First-principles data

Within HSE06 with charge correction, and PBE+U band edges corrected to HSE06, Ga30In6N36 doped with strontium is found to have a transition level referenced to the VBM of 0.9406 eV and a PL emission energy of 1.13 eV.
GaN doped with strontium was studied in VASP (PBE+U), where its transition level referenced to the VBM equals 0.9905 eV, its h⁺ capture barrier equals 0.154 eV, its log₁₀ of the hole capture coefficient Cp equals -7.11 cm³/s and its PL emission energy equals 1.82 eV.
Li paired with O in Al5Ga14In17N36 of 10 nm thickness was studied in VASP (PBE+U), where its transition level referenced to the VBM equals 0.7539 eV, its log10 of the Shockley–Read–Hall lifetime equals -8.29 s and its log10 internal QE at 10 A/cm^2 drive equals -1.19 %.
Within VASP (PBE+U), Be–P in Al8Ga28N36 is found to have a transition level referenced to the VBM of 0.8698 eV, a temperature of the DLTS peak of 383 K, a PL emission energy of 2.48 eV and a radiative electron trapping coefficient of 0.953 10⁻¹³ cm³/s.
Ba in 30 nm of Ga24In12N36 was studied in VASP (HSE06 on PBE+U geometries), where its transition level referenced to the VBM equals 1.067 eV, its electron capture barrier height equals 0.125 eV, its log10 of the Shockley–Read–Hall lifetime equals -8.42 s and its log10 internal QE at 10 A/cm^2 drive equals -0.868 %.
Within HSE06 with charge correction, with the valence edge from PBE+U shifted to HSE06, Ga28In8N36:Ca (10 nm thick) is found to have a transition level referenced to the VBM of 0.6113 eV.
Ga22In14N36:Sr (10 nm thick) was studied in VASP (HSE06 on PBE+U geometries), where its transition level referenced to the VBM equals 0.8068 eV, its electron capture barrier height equals 0.218 eV, its log10 of the Shockley–Read–Hall lifetime equals -7.17 s and its log10 internal QE at 10 A/cm^2 drive equals 1.51 %.
Within VASP (PBE+U), Al1Ga17In18N36:Sr (4 nm thick) is found to have a transition level referenced to the VBM of 0.7988 eV, a log10 of the Shockley–Read–Hall lifetime of -8.67 s and a η_int at 1000 A/cm² of 20.5 %.